Computed values

Compound & Symmetry & System & Method & Remark & Result \\
\hline
α-cristobalite SiO2(101) surface carrying 4.9 Si-H per nm² & - & C atom (in C5H9O2; bonded to 3 H and C; one of 2 alike) of reacted acetylacetone (enol) (turned into C5H9O2 (with H from the slab, on Si)), surface coverage 0.61 nm⁻² & r2SCAN+rVV10 & other products may be lower & internuclear distance of the carbon-hydrogen bond 1.09 Å; d(C–C) 1.52 Å; height z (z = 0 at the top heavy atom of the adsorbate-free surface) 2.7 Å \\
antipolar orthorhombic (Pbca) HfO2 with Al on 6.25% of the cation sites and Ta on 6.25% of the cation sites & - & clamped to the polar phase's (001) plane at 0% biaxial strain, in its own lowest orientation, one quasi-random Hf28Al2Ta2O64 cell & PBEsol & not checked against measurements & relative energy with respect to the ferroelectric Pca2_1 film 6.9 meV per formula unit \\
Mo(acac)3(ads) → Mo(CH3C(O)CC(CH3)O)(acac)2(ads) + H(ads) on Si-precovered Mo(110) (11.4 Si/nm²) & - & 1.75 nm² cell, acac: acetylacetonate & harmonic transition-state theory on optB88-vdW//rev-vdW-DF2 & the same calculation in rev-vdW-DF2 missed its lab check on clean surfaces' barriers; may be too fast, as any rise to the separated fragments isn't counted & log10 of the forward rate constant in s⁻¹ at 200 °C 6.2; log10 of the forward rate constant in s⁻¹ at 300 °C 7.4; log10 of the forward rate constant in s⁻¹ at 400 °C 8.3; log10 of the reaction probability per gas-surface collision at 300 °C -0.1 \\
surface reaction Si3H8* → SiH3SiH2SiH2* + H* over MnP-structured RhSi(011), Si-terminated, axes b < a < c, with a preadsorbed Cl density of 8.8 per nm² & - & slab area 1.58 × 10⁻¹⁴ cm² per cell & rev-vdW-DF2 & this method missed its lab check on clean surfaces' barriers; the barrier may be too low, as DFT didn't follow the whole path & energy barrier for the surface reaction from the adsorbed initial state 0.03 eV; ETS − E(separately adsorbed products) 1.54 eV; apparent activation energy relative to the gas-phase reactant -0.66 eV \\
cubic indium monophosphide (InP) & F-43m & V_P defect at the 30° Shockley partial with In core, Burgers vector 1/6⟨112⟩, line along ⟨110⟩, glide plane (111), core structure: glide set, with its core atoms paired along the line, one defect per 16.7 Å of line & r2SCAN & this method missed its lab check in Si; the core shifts or is rebuilt, so it depends on the defects' spacing; includes the potential of a charged line, which depends on the cell & segregation energy to the dislocation with EF at VBM + 0.56 eV, sign chosen so that positive means attraction 1.09 eV; segregation energy to the dislocation with EF at VBM + 1.01 eV, sign chosen so that positive means attraction 1.00 eV \\
a parallel bilayer of CdI2-type ZnBr2 on HfSe2 in AbC CaB stacking & - & sites lettered from the bottom, anions in capitals, strained to a common lattice & HSE06-D3(BJ) on r2SCAN+rVV10 geometries & not checked against measurements & electrostatic potential difference (vacuum above minus vacuum below) 71.3 mV \\
bare wurtzite ZnO(10-10) & - & ordered monolayer of the thiol C11H25NS (R-SH → RS* + H*, R = 11-aminoundecyl, H* on a surface anion) & optB88-vdW on rev-vdW-DF2 geometries & not checked against measurements; a small difference, which magnifies errors & differential reaction energy per molecule from 2.98 to 3.98 molecules/nm² (negative = favorable) -2.9 eV; differential reaction energy per molecule from 3.98 to 4.47 molecules/nm² (negative = favorable) -3.0 eV \\
gas-phase formation of MoH3(O)Cl and HCl from MoH2(O)Cl2 and H2 by protonolysis & - & - & r2SCAN-D4//ωB97X-D3(BJ) (ωB97X-V for some structures) & the same calculation in ωB97M-V missed its lab check on activation energies & H(TS) − H(separated reactants) at 298 K on the singlet (S = 0) surface 115.4 kJ mol⁻¹ \\
180°-rotated stack of monolayer PtS2 on monolayer GaS sliding from AbbA BaC registry to AbbA CbA registry & - & stacking listed bottom to top, anions in uppercase, layers strained to a common in-plane lattice constant & rev-vdW-DF2 & not checked against measurements; this method probably binds layers somewhat too strongly & interlayer binding energy (in AbbA CbA stacking) 17.77 meV/Å²; interlayer sliding barrier from the AbbA CbA stacking 21.63 meV per unit cell; sliding barrier per area (out of AbbA CbA stacking) 1.956 meV/Å²; barrier to interlayer sliding from the AbbA BaC stacking order 12.31 meV per unit cell \\
a-In-Ga-O (cation ratio In:Ga = 1:2) & - & O atom (bonded to 1 In and 2 Ga; 2.34 Å from the defect) at an O vacancy holding one H (charge -1; as H on metal; the missing O was bonded to 3 Ga; nearest metals Ga at 1.6 Å, In at 2.2 Å, Ga at 2.3 Å, Ga at 2.9 Å and Ga at 3.4 Å) & r2SCAN & not checked against measurements; a learned potential made the glass; metals trap two of the electrons, and in HSE06 such forms are almost never as stable as charge +1; without the cell's charged background, about 0.2 eV higher per unit of positive charge; with the core hole its sign may differ & initial-state O 1s binding energy relative to the average for oxygen in the defect-free film 0.26 eV; O 1s binding energy shift in the initial-state approximation, relative to the same atom without the defect -0.02 eV \\
pristine W(110) & - & band of the bend of CH bonded to two C and three W (mixed with the C-C stretch of CH bonded to two C and two W; bend of CH bonded to two C and W; the 2nd highest in wavenumber of 3 such; one mode per cell) at the reacting site after the step RuCp2 → Ru(C5H5)* + C5H5*, computational cell 1.1 nm² in area & r2SCAN+rVV10 & the product may have lower forms & relative weight of the specified vibration in the band 43 % \\
cubic copper (Cu) & Fm-3m & Zn-F complex formed by replacing two Cu atoms with one Zn and one F, 108-site supercell, 3.94 Å apart on lattice sites 3.57 Å apart, no shared host neighbours & r2SCAN & - & change in relaxation volume upon pair formation 0.1 Å^3; maximum host-atom displacement 0.06 Å; Zn Bader charge 0.26 e; shortest Zn-Cu interatomic distance 2.53 Å; offset Δr(Zn) from the lattice site 0.01 Å; F Bader charge -0.75 e \\